With r²SCAN, we obtain for trigonal CdYCsCl6 (space group P312) a static dielectric constant of 6.1. With GGA-PBEsol, we obtain for tetragonal ZnMg4O5 (space group I4/m) a static dielectric constant of 12.0. With GGA-PBEsol, we obtain for cubic TiCaF6 (space group Fm-3m) (uniaxial strain ε = -1% along [110]) a static dielectric constant of 6.5. Measurements on Y2O3 (Ia-3) at ambient pressure find a static permittivity of 15 (approximate value). Calculations on orthorhombic Y2O3 (space group Pbcn) (under 20 GPa) with r²SCAN yield a static dielectric constant of 16.8. With r²SCAN, we obtain for monoclinic CdPbCaO2ICl (space group Cm) a static dielectric constant of 12.3. Calculations on tetragonal OsKCsO4 (space group I-4) with r²SCAN yield a static dielectric constant of 4.7. Calculations on tetragonal MgGeP2 (space group I-42d) (uniaxial strain ε = +1.6% along [001]) with r²SCAN yield a static dielectric constant of 10.7. Calculations on tetragonal Zn2GeSiP4 (space group I-4) with r2SCAN+D3(BJ)-ATM yield a static dielectric constant of 11.6. Calculations on orthorhombic In2TeS (space group Pmn21) with GGA-PBEsol (remark: doubtful: it relaxed to a cell whose proportions differ from the given one's by over 8%) yield a static dielectric constant of 24.3. Calculations on Rb2HfBr4I2 (space group C2/m) with GGA-PBEsol yield a static dielectric constant of 8.2. With GGA-PBEsol, we obtain for monoclinic Bi2Ba6SbBr3 (space group C2/m) (remark: doubtful) a static dielectric constant of 17.2. With GGA-PBEsol, we obtain for monoclinic Be2CsCl5 (space group C2) a static dielectric constant of 5.6. Calculations on Li3ClI2 (space group Imm2) (-1.5% biaxial strain in the (001) plane) with GGA-PBEsol yield a static dielectric constant of 5.1. As measured, unstrained SrO (Fm-3m) has a static permittivity of 13. With r²SCAN, we obtain for rock-salt SrO (uniaxial strain ε = -2.4% along [111]) a static dielectric constant of 16.5. Calculations on K3VO4 (space group I-42m) with LDA+U yield a static dielectric constant of 5.7. With GGA-PBEsol, we obtain for CsScS2 (space group P-3m1) a static dielectric constant of 16.1. With r²SCAN, we obtain for triclinic GaAlCdSe3Te (space group P1) (-1.5% (100) biaxial strain) a static dielectric constant of 9.5. In experiments on unstrained BaO2 (C11, I4/mmm), the static permittivity is 10.7 (at 2 MHz). With GGA-PBEsol, we obtain for orthorhombic BaO2 (space group Cmcm) (uniaxial strain ε = -3.6% along [010]) a static dielectric constant of 8.5. With r2SCAN+D4, we obtain for tetragonal CuLa2LiO2S2 (space group P-4m2) (+0.8% (100) biaxial strain) a static dielectric constant of 18.7. Calculations on β-TaNO (space group P21/c) (-1% (001) biaxial strain) with GGA-PBEsol yield a static dielectric constant of 25.3. Calculations on monoclinic GaCuAg2F6 (space group C2/m) with r²SCAN yield a static dielectric constant of 7.4. With GGA-PBEsol, we obtain for rhombohedral TiSrF6 (space group R-3) a static dielectric constant of 6.1. With GGA-PBEsol, we obtain for orthorhombic TaRb3Te2Po2 (space group Fmm2) (remark: doubtful) a static dielectric constant of 8.7. With r²SCAN, we obtain for InAl4Sb5 (space group I-4m2) a static dielectric constant of 12.4.